Simulation summary

According to r²SCAN-D4//ωB97X-D3(BJ), the gas-phase addition Ta((CH3)3CN)(N(CH3)2)3 + SiH4 → Ta((CH3)3CNH)(N(CH3)2)3(SiH3) (remark: not checked against measurements) has an enthalpy of reaction at 298 K of 15.4 kJ/mol.
According to ωB97M-V//ωB97X-D3(BJ), the gas-phase ion-pair formation e⁻ + PdF(hfac) → Pd(hfac)⁺ + F⁻ + e⁻ (hfac: hexafluoroacetylacetonato) (remark: not checked against measurements) has a thermochemical threshold E_th(0 K) of 8.66 eV.